| formula | case | theory | remark | result |
|---|---|---|---|---|
| gallium monoarsenide | silver-for-gallium substitution (AgGa), charge -1, spin 1/2, about C1 symmetry, nucleus: As with 3 Ga at 2.40 to 2.43 Å and 1 Ag at 2.51 Å, 4.09 Å from the atom with the most spin | PBEsol on HSE06 geometries | sensitive to the k-mesh | CQ(⁷⁵As) -73.8 MHz; spin density integrated over the atom's Voronoi cell 0.048 electrons |
| gallium mononitride | arsenic-for-nitrogen substitution paired with a beryllium-for-gallium substitution (AsN–BeGa), charge 0, spin 1/2, about Cs symmetry, nucleus: As with 1 Be at 2.28 Å and 3 Ga at 2.29 to 2.30 Å, part of the defect and with the most spin | HSE | - | CQ(⁷⁵As) 214 MHz; η 0.03; spin density integrated over the atom's Voronoi cell 0.464 electrons; s-projected spin magnetization within the atom's PAW sphere 0.014 electrons; atomic p spin population ρp (PAW sphere) 0.289 electrons |